DFT results

Cs2KRhCl6 in Fm-3m, No. 225, neutral V_Cl, 40-atom cell, from the pure elements / r2SCAN / defect formation enthalpy ΔHf 2.41 eV
Ti4TaC4 in I4/m, No. 87, neutral H_i, 36-atom cell, from the pure elements / r2SCAN+SOC (remark: doubtful: it includes the strain energy of another functional's geometry) / defect formation enthalpy ΔHf -0.61 eV
ZrNiSi in Imm2, No. 44, neutral C_i, 24-atom cell, from the pure elements / r2SCAN / defect formation enthalpy ΔHf 0.63 eV
Mg5LaAg4 in P4/mmm, No. 123, neutral V_Ag (site 2 of 2), 40-atom cell, from the pure elements / MACE-MPA-0 (machine-learned potential) / defect formation enthalpy ΔHf 0.80 eV
MgLaSb2 in P4/nmm, No. 129, neutral La_i, 64-atom cell, from the pure elements / r2SCAN (remark: doubtful) / defect formation enthalpy ΔHf 1.94 eV
Mg4PtCu in I422, No. 97, neutral V_Cu, 48-atom cell, from the pure elements / PET-OMAD-S (machine-learned potential) / defect formation enthalpy ΔHf 0.75 eV
In4Ga3Sb7 in I-4m2, No. 119, neutral V_In (site 2 of 2), 28-atom cell, from the pure elements / PBEsol / defect formation enthalpy ΔHf 2.11 eV
tavorite LiCoSO4F, neutral H_i, 32-atom cell, from the pure elements / r2SCAN / defect formation enthalpy ΔHf 1.35 eV
Cd5ZnSTe5 in Pmm2, No. 25, neutral V_Cd (site 2 of 5), 24-atom cell, from the pure elements / MACE-MPA-0 (machine-learned potential) / defect formation enthalpy ΔHf 1.99 eV
Sr3Al2MoO9 in P-3m1, No. 164, neutral V_O (next to 1 Al and 1 Mo), 45-atom cell, from the pure elements / r2SCAN / defect formation enthalpy ΔHf 5.05 eV
SrIr6SiAs3 in P-6m2, No. 187, neutral V_As, 33-atom cell, from the pure elements / r2SCAN / defect formation enthalpy ΔHf 2.34 eV
V4Mo3 in R-3m, neutral Mo vacancy (next to 8 V), 28-atom cell, V-rich / PET-MAD-S 1.6 (machine-learned potential) / defect formation enthalpy ΔHf 2.93 eV